First-principles data

monoclinic HfO2 (space group P21/c), point defect H_O, threefold O site, charge -1, H relaxed off the site, no free-carrier scattering, 1e20 defects/cm³ by r2SCAN + T-matrix and Boltzmann transport (remark: this method missed its lab check on dopants that give free carriers; the defect's scattering is probably a little low; the change in the bonds probably reaches beyond the atoms calculated; the host's anharmonic force constants fit less well than usual) -> average inverse relaxation time for phonon-defect scattering at 1.5 THz (force-constant change ΔK only) 13 ns⁻¹, average inverse relaxation time for phonon-defect scattering at 2 THz (force-constant change ΔK only) 88 ns⁻¹, average inverse relaxation time for phonon-defect scattering at 3 THz (force-constant change ΔK only) 76 ns⁻¹, average inverse relaxation time for phonon-defect scattering at 4 THz (force-constant change ΔK only) 68 ns⁻¹, average inverse relaxation time for phonon-defect scattering at 6 THz (force-constant change ΔK only) 83 ns⁻¹, average inverse relaxation time for phonon-defect scattering at 8 THz (force-constant change ΔK only) 100 ns⁻¹
cyclo[C(O)CH2CHCHCHCHCH2CH]_ad + O_ad → cyclo[C(O)CH2CHCHCHCHCHCH]_ad + OH_ad on the (111) surface of Cu by r2SCAN+rVV10//rev-vdW-DF2 (remark: not checked against measurements) -> ΔrE for separately adsorbed species -0.57 eV
gas-phase dissociation GaH(OMe)2 → Ga(OMe)2 + H by CCSD(T)//ωB97X-D3(BJ) (remark: not checked against measurements) -> bond dissociation energy at 0 K 3.46 eV
B at the Σ13 (431)[-111] symmetric tilt grain boundary in bcc Mo, one solute atom per 1.01 nm² by DFT-r2SCAN (remark: not checked against measurements) -> free surface segregation energy of an interstitial solute relative to bulk Mo, solute left in place on cleaving (< 0 when bound) -2.02 eV